Calculated properties

formula, symmetry, theory, result
orthorhombic Ga5InLa6, Immm, r2SCAN, Vzz(In) 1.34 ×10²¹ V/m²; EFG asymmetry (In) 0.83; In NQCC (absolute value) 25.0 MHz; highest zero-field quadrupole resonance frequency of the In nuclei 3.92 MHz
tetragonal BNi2Rh4Sc2, I4/mmm, r2SCAN, real part of the dielectric function at 633 nm 5.6; Im(ε) at 633 nm 27